{"compound": "TaNbN", "space_group": "Cm", "system": "S atom occupying a N lattice site (SN) (site 2 of 2), 16.7% S", "method": "LDA", "density of states within about 0.4 eV of the Fermi energy [states/eV per atom]": 0.506}
{"compound": "(1 1 0)-oriented ZrRuRhGa surface", "space_group": "F4̄3m", "system": "4.4 Å film", "method": "SCAN+rVV10", "remark": "doubtful: it includes the strain energy of another functional's geometry", "surface energy [J/m^2]": 2.21}
{"compound": "ZrSn3S7Te", "space_group": "P3m1", "method": "HSE06+D3(BJ)", "density of states within about 0.4 eV of the Fermi energy [states/eV per atom]": 0.141}
{"compound": "(0 1 0)-oriented NbFeGe surface", "space_group": "Pnma", "system": "7.6 Å film", "method": "r2SCAN", "net magnetization [μ_B/atom]": 0.72}
{"compound": "1T-hafnium ditelluride", "system": "Ir atom occupying a Hf lattice site (IrHf), 1 in 9", "method": "rev-vdW-DF2", "remark": "doubtful: it includes the strain energy of another functional's geometry", "substitution energy E_sub [eV]": 2.73}
{"compound": "(1 0 0)-oriented ordered CdS₀.₆Te₀.₄ surface", "space_group": "Imm2", "system": "4.3 Å film", "method": "PBEsol", "IP [eV]": 5.74}
{"compound": "Ba₃Ge₂Si₂", "space_group": "Immm", "system": "neutral missing Si atom (VSi), 35-atom cell", "method": "PBEsol", "density of states within about 0.4 eV of the Fermi energy [states/eV per atom]": 0.502}
{"compound": "(1 1 0)-oriented Mg₂Sc₃Ni₂ surface", "space_group": "Cmmm", "system": "10.8 Å film", "method": "r2SCAN", "remark": "doubtful", "surface energy [J/m^2]": 1.41}
{"compound": "Nb₄CuSi", "space_group": "P4/mcc", "system": "Pt atom occupying a Cu lattice site (PtCu), 1 in 4", "method": "PET-MAD-S 1.6 (machine-learned potential)", "substitution energy E_sub [eV]": -1.62}
{"compound": "ScCo₄Al₃", "space_group": "P4/mmm", "system": "neutral missing Al atom (VAl) (site 3 of 3), 32-atom cell, from the pure elements", "method": "HSE06", "remark": "doubtful: it includes the strain energy of another functional's geometry", "E_form [eV]": 3.96}
{"compound": "KAu3Sn3", "space_group": "Pmmn", "system": "(100) surface, 4.7 Å film", "method": "HSE12s", "remark": "doubtful: the gap is so narrow that the bands may be crossed or inverted", "calculated minimum direct energy gap [eV]": 0.209}
{"compound": "(112̄0)-oriented YScPd₄Sn₂ surface", "space_group": "R3̄m", "system": "11.6 Å film", "method": "r2SCAN", "average nearest-neighbor distance [Å]": 2.749, "z_max − z_min of the slab's atomic positions [Å]": 9.711, "shortest nearest-neighbor distance [Å]": 2.614}